compound	symmetry	case	functional	result
GeF2	P212121	+1.5% uniaxial strain along [001]	rev-vdW-DF2	longest F bond length in the first coordination shell 1.921 angstrom; mean strain normal to the load axis -0.309 %
LiCu2F5	Cmcm	+1.2% uniaxial strain along [001]	DFT-PBEsol	longest F bond length in the first coordination shell 2.123 angstrom; mean strain normal to the load axis -0.291 %
MnCoF4	#65	-	DFT-PBEsol	longest F bond length in the first coordination shell 2.102 angstrom
NaLiFe2F6	#38	uniaxial strain ∥ [100]: +1%	DFT-PBEsol	longest F bond length in the first coordination shell 2.262 angstrom; mean strain normal to the load axis -0.306 %